We ran PBEsol on Fe₁₀SnPb in C2/m, no. 12 and found that its DOS near E_F (about ±0.4 eV) is 0.889 states/eV per atom, its spin polarization near E_F is -8.12 %, its largest on-site spin moment is 2.486 Bohr magnetons and its mixing enthalpy with respect to Cmmm Fe₅Sn and Cmmm Fe₅Pb is 3.040 meV atom⁻¹.
When Mg_Sr× in SrMgPd₅P₂ in P4/mmm, no. 123 (36 atoms/cell) is calculated with r2SCAN-L, the DOS near E_F (about ±0.4 eV) is 0.328 states/eV per atom.